DFT results

SrPtGa6 (P4/mmm) | DFT (PBEsol) | N(E) within ~0.2 eV of EF 0.304 states/eV per atom | Hill shear modulus 33.08 GPa | Young's modulus (Voigt–Reuss–Hill average) 86.84 GPa | elastic tensor component C11 126.2 GPa | elastic tensor component C12 40.25 GPa | elastic tensor component C13 59.24 GPa
Cu2SrO3 (Cmmm), +3% uniaxial strain along [001], other dimensions held | r2SCAN meta-GGA | N(E) within ~0.2 eV of EF 0.309 states/eV per atom | strain energy 3.502 meV per atom | uniaxial stress σ (positive in tension) 3.105 GPa
Co6CrY (P4/mmm) | r2SCAN meta-GGA (remark: doubtful) | N(E) within ~0.2 eV of EF 0.756 states/eV per atom | DOS spin polarization near EF -86.37 % | highest spin magnetic moment among all atomic sites 2.983 μB | orbital moment of the most magnetic element 0.002 μB
Si2Se3 (P-31m) | DFT-LDA | N(E) within ~0.2 eV of EF 0.384 states/eV per atom
MoTaC2 (P-6m2), +2.25% shear strain between [0001] and [11-20] | r2SCAN meta-GGA | N(E) within ~0.2 eV of EF 0.502 states/eV per atom | avg. Fermi velocity vF 3.757 10⁵ m/s | strain energy 2.722 meV per atom | shear stress τ 3.546 GPa
Ir3Ta (I4/mmm) | optB88-vdW | N(E) within ~0.2 eV of EF 0.587 states/eV per atom | total-energy difference E − E_Pm-3m 68.31 meV per atom
Rb3O4F (I4/mmm) | WC | N(E) within ~0.2 eV of EF 1.433 states/eV per atom
PuCoC2 (Amm2), +0.75% biaxial strain in the (001) plane | PBEsol+SOC | N(E) within ~0.2 eV of EF 1.427 states/eV per atom | highest spin magnetic moment among all atomic sites 4.302 μB | magnitude of the largest atomic orbital magnetic moment 2.524 μB
Sn2Al3IrScY2 (Amm2), on the lattice of Y2ScIrGa3Sn2 | vdW-DF | N(E) within ~0.2 eV of EF 0.284 states/eV per atom
BiAu (P4/mmm) | DFT-LDA | N(E) within ~0.2 eV of EF 0.416 states/eV per atom | avg. Fermi velocity vF 11.05 10⁵ m/s
Sn2AlNi3 (P4/mmm), at 2.5 GPa | DFT (PBEsol) | N(E) within ~0.2 eV of EF 0.335 states/eV per atom
PdCaP (P6_3/mmc) | SCAN | N(E) within ~0.2 eV of EF 0.568 states/eV per atom